DFT results

We ran HSE on Nb6IrRh (space group Pm-3) and found that its electronic density of states near the Fermi level (within about 0.4 eV) is 0.451 states/eV per atom.
When LaZn (space group R-3m) is calculated with GGA-PBEsol, the electronic density of states near the Fermi level (within about 0.4 eV) is 0.931 states/eV per atom, the isotropic shear modulus μ (Hill approximation) is 28.41 GPa, the isotropic Young's modulus in the Voigt–Reuss–Hill (VRH) scheme is 72.42 GPa, the highest phonon frequency at q = 0 for the cell used in the calculation is 123.3 cm-1, the Hill-averaged Poisson ratio is 0.274 and the polycrystalline longitudinal sound velocity is 3.677 km s⁻¹.
We ran HSE on Sr2CaIn3Bi6 (space group C2/m) and found that its electronic density of states near the Fermi level (within about 0.4 eV) is 0.386 states/eV per atom.
We ran GGA-PBEsol on Ga6N2P3As (space group P3m1) (+3% biaxial strain in the (0001) plane, other dimensions held) and found that its electronic density of states near the Fermi level (within about 0.4 eV) is 0.067 states/eV per atom, its strain energy Es is 20.29 meV per atom and its mean in-plane normal stress in the tension-positive convention is 5.819 GPa.
We ran vdW-DF-cx on TaWMo2S8 (space group P3m1) (with the lattice vectors of TaWV2S8) and found that its electronic density of states near the Fermi level (within about 0.4 eV) is 0.183 states/eV per atom.
We ran HSE on ZrWSn2Se3S5 (space group P1) and found that its electronic density of states near the Fermi level (within about 0.4 eV) is 0.262 states/eV per atom.
When CaCuGa3 (space group F222) is calculated with PBEsol+D3(BJ), the electronic density of states near the Fermi level (within about 0.4 eV) is 0.329 states/eV per atom.
We ran HSE on Ti6InBi (space group P-6m2) and found that its electronic density of states near the Fermi level (within about 0.4 eV) is 0.830 states/eV per atom and its highest phonon frequency at q = 0 for the cell used in the calculation is 274.9 cm-1.
We ran GGA-PBEsol on YLuCo2 (space group Pm) and found that its electronic density of states near the Fermi level (within about 0.4 eV) is 1.116 states/eV per atom, its highest phonon frequency at q = 0 for the cell used in the calculation is 272.3 cm-1 and its excess enthalpy over a mechanical mixture of Cmcm YCo and Cmcm LuCo is 2.664 meV per atom.
When Hf2ZrIn9 (space group Fmmm) is calculated with GGA-PBEsol, the electronic density of states near the Fermi level (within about 0.4 eV) is 0.368 states/eV per atom, the isotropic shear modulus μ (Hill approximation) is 54.05 GPa, the isotropic Young's modulus in the Voigt–Reuss–Hill (VRH) scheme is 134.8 GPa, the highest phonon frequency at q = 0 for the cell used in the calculation is 194.5 cm-1, the excess enthalpy over a mechanical mixture of I4/mmm ZrIn3 and I4/mmm HfIn3 is -0.399 meV per atom and the Hill-averaged Poisson ratio is 0.247.
When V2TaWGe8 (space group P-1) is calculated with HSE, the electronic density of states near the Fermi level (within about 0.4 eV) is 0.273 states/eV per atom, the highest phonon frequency at q = 0 for the cell used in the calculation is 279.7 cm-1 and the excess enthalpy over a mechanical mixture of C2/m VTaGe4 and C2/m VWGe4 is -0.032 meV per atom.
We ran optB86b-vdW on Nb2VCN2 (space group Amm2) and found that its electronic density of states near the Fermi level (within about 0.4 eV) is 0.505 states/eV per atom.
We ran rVV10 on Ti2Mo2S5Te3 (space group P3m1) and found that its electronic density of states near the Fermi level (within about 0.4 eV) is 0.511 states/eV per atom, its isotropic shear modulus μ (Hill approximation) is 15.79 GPa, its isotropic Young's modulus in the Voigt–Reuss–Hill (VRH) scheme is 42.10 GPa, its second-order elastic constant C11 is 96.13 GPa, its second-order elastic constant C12 is 54.11 GPa and its second-order elastic constant C13 is 15.35 GPa.
We ran HSE on Si5Se7 (space group C2/m) (remark: doubtful: it relaxed to a cell whose proportions differ from the given one's by over 8%) and found that its electronic density of states near the Fermi level (within about 0.4 eV) is 0.137 states/eV per atom.
We ran HSE on MoWPt8 (space group P4/m) and found that its electronic density of states near the Fermi level (within about 0.4 eV) is 0.630 states/eV per atom, its isotropic shear modulus μ (Hill approximation) is 116.4 GPa, its isotropic Young's modulus in the Voigt–Reuss–Hill (VRH) scheme is 309.1 GPa, its highest phonon frequency at q = 0 for the cell used in the calculation is 191.2 cm-1, its excess enthalpy over a mechanical mixture of I4/m MoPt4 and I4/m WPt4 is 0.162 meV per atom and its Hill-averaged Poisson ratio is 0.328.
When Sc3Ag2Ir (space group P-3m1) is calculated with GGA-PBEsol, the electronic density of states near the Fermi level (within about 0.4 eV) is 0.720 states/eV per atom, the isotropic shear modulus μ (Hill approximation) is 38.29 GPa, the isotropic Young's modulus in the Voigt–Reuss–Hill (VRH) scheme is 103.6 GPa, the highest phonon frequency at q = 0 for the cell used in the calculation is 236.1 cm-1, the excess enthalpy over a mechanical mixture of Pm-3m ScIr and Pm-3m ScAg is -7.495 meV per atom and the Hill-averaged Poisson ratio is 0.353.